Calculated properties

Within scalar-relativistic MP2, a pair of neutral C and Ne atoms in vacuum (pair energy minus the sum of the isolated-atom energies, lowest state found) (remark: not checked against measurements) is found to have an interaction energy (0.7 Å apart) of 54.08 eV, an interaction energy (0.8 Å apart) of 31.14 eV, an interaction energy (0.9 Å apart) of 18.62 eV, an interaction energy (1 Å apart) of 11.64 eV, an interaction energy (1.1 Å apart) of 7.630 eV and an interaction energy (1.2 Å apart) of 5.218 eV.